- c-Si, substitutional Al dopant next to a substitutional In dopant (Al_Si–In_Si), charge -1, spin 1/2, about C3v symmetry, nucleus: Si with 4 Si at 2.34 to 2.36 Å, 6.17 Å from the atom with the most spin, mean of 3 alike: DD-PBE0 on HSE06 geometries (remark: the isotropic part lacks core polarization) ²⁹Si a_iso -14.5 MHz, anisotropic HF interaction constant b for ²⁹Si (defined by A∥ = a + 2b) -3.14 MHz
- 4H-SiC (P6₃mc), F substituting for C next to a vacancy on the Si sublattice (F_C–V_Si), 4H polytype, charge 0, spin 1/2, on the hexagonal site of C and the quasi-cubic site of Si, about C1 symmetry, nucleus: Si with 4 C at 1.83 to 1.90 Å, 1.83 Å from the atom with the most spin, the highest in isotropic coupling's size of 3 such: PBEsol on HSE06 geometries (remark: the isotropic part lacks core polarization) ²⁹Si a_iso 21.2 MHz, anisotropic HF interaction constant b for ²⁹Si (defined by A∥ = a + 2b) 0.47 MHz